underdense amorphous InGaZnO<sub>4</sub> of density 5.53 g/cm³, O atom (neighbours Zn at 1.91 Å (which has 4 O), Ga at 1.92 Å (5 O), Zn at 2.00 Å (4 O), Ga at 2.09 Å (4 O); 2.44 Å from the defect) at interstitial H (charge -1; as H on metal; nearest metals Ga at 1.6 Å, Zn at 2.0 Å, Ga at 2.6 Å, Zn at 3.1 Å and In at 3.2 Å)
functional: r2SCAN meta-GGA
remark: such values missed their lab check; a learned potential made the glass; usually not the lowest form at this charge
quadrupole coupling C_Q of ¹⁷O: 2.60 MHz
field-gradient asymmetry η: 0.20